Calculated properties

| Compound | Symmetry | System | Functional | Remark | Result |
|---|---|---|---|---|---|
| monoclinic IGZO | P2/m, monoclinic | point defect Mn_Ga, Ga and Zn ordered in rows, charge -1, spin 5/2, about Cs symmetry, nucleus: In with 6 O at 2.17 to 2.23 Å, 3.66 Å from the atom with the most spin | HSE | the isotropic part lacks core polarization | smallest-magnitude principal component of the indium-115 hyperfine interaction 7.56 MHz; intermediate-magnitude principal value of the ¹¹⁵In hyperfine tensor 7.80 MHz; largest-magnitude principal component of the indium-115 hyperfine interaction 8.98 MHz |
| Cu(111) (clean surface) | - | Ga atom (bonded to 3 Cu of the surface) of reacted GaI3 (split into GaI (on Cu) and 2 × I (on Cu)), θ = 1.14 nm⁻² | r²SCAN ΔSCF on r²SCAN+rVV10 geometries | its lab check passed, but had no case like this; its calibration, in a metal, may not carry over; other products may be lower | BE(Ga 2p3/2) relative to the Fermi edge with single-line experimental calibration 1116.56 eV |
| α-Al2O3 | R-3c | Ca on Al's site next to La on Al's site, charge 0, spin 1/2, about C1 symmetry, nucleus: O with 3 Al at 1.86 to 1.96 Å and 1 Ca at 2.47 Å, with the most spin | DD-PBE0 on HSE06 geometries | - | Fermi contact hyperfine coupling a_iso of ¹⁷O -68.6 MHz; anisotropic ¹⁷O hyperfine coupling constant b (A∥ = a + 2b) -82.1 MHz; e²qQ/h for ¹⁷O -7.65 MHz; net spin within the atom's Voronoi cell 0.498 electrons |
| Ge-capped Si(001)-(2×1) surface, otherwise clean | - | reaction SnH2* → SnH* + H* (decomposition of an adsorbed fragment; the group's H moves to a surface Ge atom that is two bonds from its site) bridging the two atoms of one dimer (Ge and Ge), slab area 2.36 nm² per cell | r²SCAN+rVV10 | - | outward dipole change Δμ per cell (TS − initial surface) -0.04 e Å; Hirshfeld charge on the reacting Ge atom in the transition state 0.10 e; Hirshfeld charge on the reacting Sn atom in the transition state 0.27 e; Hirshfeld charge on the reacting H atom in the transition state -0.09 e; change in the outward cell dipole on forming the adsorbed products, relative to the surface before the step -0.09 e Å |
| diamond cubic Si | Fd-3m | Ge on Si's site next to In on Si's site, net spin 1 μB at charge 0 and 0 μB at charge -1 | HISS | from an extrapolated curve; such values missed their lab check | E_rel (q = 0, from the q = -1 geometry) 0.14 eV; mean number of phonons emitted (Huang–Rhys factor) on relaxing in charge state 0 from the charge -1 geometry 6.3 |
| decomposition step of surface-bound cyclic C(CH3)CH2CH2CH2CH to cyclic C(CH3)CH2CH2CHCH plus adsorbed H on Ir(100) | - | - | harmonic transition-state theory on optB88-vdW//rev-vdW-DF2 | the same calculation in rev-vdW-DF2 missed its lab check on barriers | lg(k_fwd/s⁻¹) at 200 °C 9.1; lg(k_fwd/s⁻¹) at 300 °C 9.8; lg(k_fwd/s⁻¹) at 400 °C 10.3; log10 of the backward rate constant in site⁻¹ s⁻¹ at 300 °C and unit coverages 5.6; log10 of the fraction of gas-phase collisions with the surface that lead to reaction at 300 °C 0.0 |
| a shorted capacitor of wurtzite Al0.67Sc0.33N (0001) between Pt(111) electrodes | - | 8 cation planes thick, ordered alloy with zigzag chains of the rarer cation, fcc Pt strained to fit the film, abrupt single-domain model, with Ta in place of the metal of the electrode's first plane at its top interface, polarized toward the top interface, at the interface that the polarization points away from | r²SCAN+rVV10 | not checked against measurements; an electrode reconstructed | interplanar distance from the film's interfacial cation layer to the nearest electrode plane 2.57 angstrom; corrugation of the electrode plane nearest the film 0.41 angstrom; area-normalized Bader charge of the adjacent half-electrode 0.15 e/nm²; mean Bader charge on the outermost nitrogen atoms of the film -1.82 e; maximum height of the film's N atoms above its outermost cation plane 0.50 angstrom |
| CNH2 adsorbed on Al-terminated Ni2Al3(10-11) | - | - | r²SCAN+rVV10//rev-vdW-DF2 | the same calculation in rev-vdW-DF2 missed its lab check | reaction energy to form it from the gases CH4, NH3 and H2 1.03 eV |
| rhombohedral BaTiO3 | R3m | Li on Ba's site, with the pure elements as reservoirs | r²SCAN with HSE06 band edges | not checked against measurements | defect formation energy at mid-gap 4.03 eV; defect charge state q (E_F at midgap) -1 e |
| Mo((CH3)3CN)2(N(CH3)2)2 adsorbed on Mo(110) precovered with 4.6 CO per nm² | - | 1.75 nm² cell | RPBE//rev-vdW-DF2 | the same calculation in rev-vdW-DF2 missed its lab check on clean surfaces | energy of adsorption (negative = exothermic) -0.14 eV; adsorption energy relative to that on the clean surface (positive = destabilized) 0.29 eV |
| gas-phase reaction between Ga(CH3)3 and atomic O yielding Ga(CH2)(CH3)2 and OH by abstraction | - | - | r²SCAN-D4//ωB97X-D3(BJ) | - | enthalpy of reaction at 298 K -37.2 kJ/mol |
| Pt | Fm-3m | Mo on Pt's site next to a vacancy of Pt, in the lowest form on its migration path | RPBE | the same calculation in PBEsol missed its lab check | P_min, lowest principal value of the elastic dipole tensor P_ij (P > 0 for expansion) -11.4 eV; intermediate principal elastic dipole component (sign convention: positive = expansive) -10.6 eV; largest eigenvalue of the defect force-dipole tensor (positive when the defect expands the lattice) -10.6 eV |
| reaction Rh(C2H4)2(Cp)* → Rh(C2H4)2* + (Cp)* on Rh(111) precovered with 1.3 (Cp) per nm² | - | cell cross-section 1.57 nm^2 | harmonic transition-state theory on optB88-vdW//rev-vdW-DF2 | the same calculation in rev-vdW-DF2 missed its lab check on clean surfaces' barriers; the path may rise further; only an estimate, as no saddle converged; may be too fast, as any rise to the separated fragments isn't counted | lg(k_fwd/s⁻¹) at 200 °C 8.9; lg(k_fwd/s⁻¹) at 300 °C 9.6; lg(k_fwd/s⁻¹) at 400 °C 10.2 |
| reaction RhF6(g) + 2 Al(CH3)2Cl(g) + 3 H2(g) → RhAl(s) + Al(CH3)Cl2(g) + 3 CH3(g) + 6 HF(g) | - | - | RPBE//rev-vdW-DF2 | this method missed its lab check, putting depositions too far uphill | E_elec(products) − E_elec(reactants) -4.29 eV; Gibbs free energy of reaction at 200 °C and 1 bar partial pressure of each gas -6.91 eV; Gibbs free energy of reaction at 300 °C and 1 bar partial pressure of each gas -7.47 eV; Gibbs free energy of reaction at 400 °C and 1 bar partial pressure of each gas -8.03 eV |
| cubic carbon | Fd-3m, cubic | point defect B_i, net magnetization 0 μB (q = +1), 1 μB (q = 0), metastable geometry for q = +1 | DD-r²SCAN | such values missed their lab check | classical (Franck-Condon) emission energy for radiative electron capture at charge +1 4.28 eV; vertical photoionisation energy for electron release from charge state 0 4.53 eV; vertical emission energy for recombination of a valence band hole with the defect in charge state 0 1.05 eV; optical ionization energy (vertical) for hole detrapping from charge +1 1.30 eV |
| HfZrO4 | Pc | C on O's site next to N on O's site, polar orthorhombic phase, Hf and Zr in alternate (001) planes, charge +3, at a 4-fold site of O and a 3-fold site of O, C1 symmetry, local vibrational mode: the 2nd highest of 3, mainly a stretch of O-C | PBEsol at r²SCAN's lattice | its lab check passed, but had no case like this; the structure may be metastable in r2SCAN | mode frequency (harmonic) 1063 cm^-1 |
| α-phase Ga2O3 (space group R-3c) with 3.12% of the Ga atoms replaced by Si (1.3×10²¹ cm⁻³) | - | periodic charge-neutral doping, pristine r2SCAN lattice constants, SOC not included | LAK on r²SCAN geometries | the same calculation in HSE06 missed its lab check | theoretical electron-induced band gap change in the pristine host (jellium model, equal carrier density) -0.014 eV; optical effective mass m*_opt of the dopant-free host with as many extra electrons and a uniform neutralizing background 0.438 mₑ; unscreened plasma frequency of the undoped host with the same number of electrons in a jellium background 2.02 eV |
| gaseous ScH(NMe2)2 | - | name: bis(dimethylamido)hydridoscandium | ωB97M-V without VV10//ωB97X-D3(BJ) | not checked against measurements | static isotropic electronic polarizability α_iso 16.9 Å3 |
| aqueous cleavage of the Ge-O bond of GeH2(GeH3)-OH (a cluster model of germanium) by acid hydrolysis with H3O⁺ | - | 3 additional explicit water molecules, 1 M etchant, associative mechanism | ωB97M-V/C-PCM//B3LYP-D4 | this method missed its lab check; the change with temperature is unreliable; rough, as its top isn't a saddle | per-bond log10 TST rate (rate in s⁻¹) for 1 M etchant at T = 80 °C 5.2; per-bond log10 TST rate (rate in s⁻¹) for 1 M etchant at T = 160 °C 5.1 |
| Ru(CH₃)F₄(ads) → RuF₄(ads) + CH₃(ads) on mixed-terminated (Al/Ru) RuAl(110) | - | - | harmonic transition-state theory on r²SCAN+rVV10//rev-vdW-DF2 | the same calculation in rev-vdW-DF2 missed its lab check on barriers; the energy of spin polarization is rev-vdW-DF2's; the barrier may be far too high, as the top wasn't joined to the reactant; no saddle, as the path falls straight to the products; the slab's lower magnetic state isn't used | log10 of the backward rate constant in site⁻¹ s⁻¹ at 300 °C and unit coverages 5.1 |
| unmodified nickel (111) | - | ordered monolayer of the phosphonic acid C11H23O3P (R-PO(OH)2 → RPO3H* + ½ H2, R = undec-10-enyl), 3.85 molecules/nm², 1 per cell | rev-vdW-DF2 | not checked against measurements; uncertain by about 0.2 μB | change in the ferromagnetic slab's spin magnetic moment on monolayer formation 0.2 μB per molecule |
| (0001) face of beta-Si3N4 carrying 6.0 NH2 sites and 6.0 NH sites per nm² | - | band of the scissor of NH2 bonded to Si (one mode per cell) at the reacting site after the step N-H* + HfCl4 → N-HfCl3* + HCl, supercell cross-section 1.5 nm² | rev-vdW-DF2 | not checked against measurements; the product may have lower forms | infrared intensity per cell for polarization perpendicular to the surface 19 km/mol |
| α-cristobalite SiO2(101) surface with 2.4 OSi(CH3)3 and 2.4 OH groups per nm² | - | C atom (in C5H5F3O2; bonded to 3 H and C) of reacted trifluoroacetylacetone (enol) (turned into C6H8F3O2 (with CH3 from the slab, on Si)), θ = 0.61 nm⁻² | r²SCAN ΔSCF on r²SCAN+rVV10 geometries | its lab check passed, but had no case like this; one of several forms of this termination; other products may be lower | C 1s BE (vs. E_vac of the adsorbate-free surface, one-point calibration to experiment) 290.16 eV |
| a-InZnO (In:Zn = 2:1) | - | O atom (bonded to 3 In and 1 Zn at 1.93 to 2.20 Å), defect-free, melt-quenched sample 3 | r²SCAN with semicore states | such values missed their lab check; a learned potential made the glass | electric quadrupole coupling constant C_Q of the O-17 nucleus -2.83 MHz |
| aluminum nitride | - | (Hf_Al + Be_Al) complex, charge state -1, total spin 1/2, approximate point group C1 | HSE | - | integrated spin density summed over all Al sites 0.31 electrons; integrated spin density summed over all Be sites 0.00 electrons; integrated spin density summed over all Hf sites 0.39 electrons; integrated spin density summed over all N sites 0.29 electrons |
| neutral complex [In(C10H13N2O8)(H2O)] in water | - | capped trigonal prismatic, singlet, ligand bound by 2 amine N and 4 carboxyl O, protonated at carboxyl O; ligand, in any protonation state: ethylenediaminetetraacetate | B3LYP-D4/C-PCM with 12 explicit outer waters | - | mean length of the In–O bonds to the ligand's carboxyl donors 2.233 angstrom; average In–N(amine) bond length 2.402 angstrom; mean In–O(aqua) distance 2.204 angstrom; total number of HBs donated to the outer solvating waters 3; number of hydrogen bonds accepted from outer-sphere water molecules 5 |
| polar orthorhombic Pca21 phase of ZrO2 with sulfur on 1.56% of the anion sites | - | fully relaxed Zr32O63S supercell, single-domain, x_1 along the long axis and x_3 along P, with P referenced to fluorite | DFT-LDA | not checked against measurements | elastic constant C44 84 GPa; elastic constant C55 94 GPa; elastic constant C66 127 GPa |
| amorphous TiSi2O6 network | - | one HCl molecule, lowest-energy site in one cell, centered 2.75 Å from the nearest atom of the pristine glass, shortest contact H–O 1.65 Å | PBE0-D3(BJ) on r²SCAN+rVV10 geometries | not checked against measurements; a learned potential made the glass; bonds of the glass change; for the intact gas, which may also react with the glass | dissolution energy (referenced to the free gas, negative if favorable) -0.37 eV |
| atomic Ni incorporated interstitially in silicon-rich a-SiN:H ([H] = 13 at.%) | - | energetically preferred site of each cell, arithmetic mean over cells | PBEsol on r²SCAN geometries | not checked against measurements; the glass is a bond-switching model | (+/0) defect level above the top of the valence band 0.24 eV |
| cubic scandium oxide | Ia-3, cubic | (Zr_Sc + F_O) complex, most stable configuration of each charge state | r²SCAN | not checked against measurements | (+/0) defect level above the top of the valence band 4.00 eV; pressure coefficient of ε(+1/0) − E_V 12 meV/GPa; pressure derivative of the (+1/0) level depth below the conduction-band minimum -4 meV/GPa |
| Rh(hfac)(CO)2 + CH3CH2I → Rh(C2H5)(hfac)I(CO)2 (gas phase, oxidative addition) | - | hfac: hexafluoroacetylacetonate | transition-state theory with Eckart tunneling on PBE0-D3(BJ)//ωB97X-D3(BJ) | the same calculation in ωB97M-V missed its lab check on rates; may be far slower at low pressure; backside and radical paths weren't searched | log10 of the bimolecular rate constant in cm³/(molecule·s) at 100 °C (high-pressure limit) -33.3; log10 of the bimolecular rate constant in cm³/(molecule·s) at 200 °C (high-pressure limit) -29.5; log10 of the bimolecular rate constant in cm³/(molecule·s) at 300 °C (high-pressure limit) -27.0; log10 of the bimolecular rate constant in cm³/(molecule·s) at 400 °C (high-pressure limit) -25.2 |
| aqueous-phase scission of the germanium–oxygen bond in Ge(OGeH3)2(OH)-OGeH3 (a molecular model for GeO2) by the F⁻ ion | - | associative alternative to the lowest reaction path identified, at 1 M etchant with 3 more explicit waters | ωB97M-V/C-PCM//B3LYP-D4 | this method missed its lab check | Gibbs free energy barrier at 25 °C (largest rise from the reactants or any preceding minimum) 63.3 kJ/mol |